DFT results

Within r2SCAN, substitutional Cl on the F site (Cl_F) in CrNiF6 [No. 148] (1 in 24) is found to have a substitutional energy of 2.65 eV.
Substitutional Hf on the Ta site (Hf_Ta) (site 4 of 4) in Ta4Cr2C3 [No. 156] (1 in 16) was studied in HSE06, where its substitutional energy equals 0.38 eV.
Within TM, substitutional Cd on the Mn site (Cd_Mn) in VCr2Mn [No. 139] (1 in 8) (remark: doubtful: it includes the strain energy of another functional's geometry) is found to have a substitutional energy of 3.03 eV.
Within PBEsol, substitutional Cu on the Cd site (Cu_Cd) in CdHgZn2S4 [No. 6] (1 in 4) (remark: doubtful) is found to have a substitutional energy of 1.11 eV.
Within r2SCAN, Sb substituting for Te in CsRbTeSe [P3m1] (1 in 9) is found to have a substitutional energy of 1.56 eV.
Within WC, Au substituting for Mg in Rb3MgH5 [I4/mcm] (1 in 4) (remark: doubtful: it includes the strain energy of another functional's geometry) is found to have a substitutional energy of 0.96 eV.
Within r2SCAN, Au substituting for Zr in 1T-ZrTe2 [P-3m1] (1 in 9) (remark: doubtful: it includes the strain energy of another functional's geometry) is found to have a substitutional energy of 4.08 eV.
Substitutional Co on the Pt site (Co_Pt) (12-fold site) in CaPt7Bi2P2 [No. 139] (1 in 14) was studied in PET-OMat-S (machine-learned potential), where its substitutional energy equals 1.78 eV.
Within PBEsol, Co substituting for Pd in MgScPd4Ga2 [P4/mmm] (1 in 16) is found to have a substitutional energy of 1.22 eV.
Substitutional F on the O site (F_O) (site 1 of 2) in Ba2Ir3O9 [No. 197] (1 in 18) was studied in SevenNet-0 (machine-learned potential), where its substitutional energy equals -1.13 eV.
Substitutional Sb on the Cd site (Sb_Cd) in cubic CdS [No. 216] (1 in 16) was studied in PBEsol, where its substitutional energy equals 2.68 eV.
Within PBEsol, Ti substituting for Zn in stannite Cu2ZnSiTe4 [I-42m] (1 in 5) (remark: doubtful) is found to have a substitutional energy of 0.58 eV.
Within r2SCAN, substitutional Hg on the Ga site (Hg_Ga) (13-fold site) in VCo2Ga3 [No. 123] (1 in 12) is found to have a substitutional energy of 1.61 eV.
Within GAM, As substituting for Se (6-fold site) in Sb2Se2Te [R3m] (1 in 14) (remark: doubtful: it includes the strain energy of another functional's geometry) is found to have a substitutional energy of 1.23 eV.
Sb substituting for Te (site 5 of 6) in WMo3S2Te6 [P3m1] (1 in 18) was studied in MS1 (remark: doubtful: it includes the strain energy of another functional's geometry), where its substitutional energy equals 0.85 eV.
O substituting for Se in Cu2ZnSnSe4 [I-42m] (1 in 16) was studied in r2SCAN, where its substitutional energy equals -0.41 eV.
Within r2SCAN, substitutional Br on the Se site (Br_Se) in chalcopyrite CuAlSe2 (1 in 16) is found to have a substitutional energy of 2.05 eV.
Substitutional C on the S site (C_S) (site 2 of 2) in HfZr3S6 [No. 12] (1 in 18) was studied in PBEsol, where its substitutional energy equals 2.92 eV.
Substitutional F on the N site (F_N) (site 1 of 5) in Ta5WCN5 [No. 6] (1 in 10) was studied in HSE06, where its substitutional energy equals 2.04 eV.
Within BEEF-vdW, substitutional Ge on the N site (Ge_N) in KNCO [No. 160] (1 in 16) (remark: doubtful: it includes the strain energy of another functional's geometry) is found to have a substitutional energy of 3.97 eV.
Substitutional Sb on the Ga site (Sb_Ga) in rhombohedral LaGaO3 (1 in 6) was studied in PBEsol (remark: doubtful: two programs disagree under PBEsol), where its substitutional energy equals 3.69 eV.
Substitutional W on the Sb site (W_Sb) in SnSb2Te4 [No. 166] (1 in 8) was studied in r2SCAN+rVV10, where its substitutional energy equals 1.63 eV.
Within mBEEF, substitutional Zn on the Al site (Zn_Al) (site 1 of 2) in Ga4Al3Sb7 [No. 1] (1 in 6) (remark: doubtful: it includes the strain energy of another functional's geometry) is found to have a substitutional energy of 0.71 eV.
Substitutional Li on the Mg site (Li_Mg) in MgCeNi4 [No. 216] (1 in 8) was studied in PET-OMat-S (machine-learned potential), where its substitutional energy equals 0.21 eV.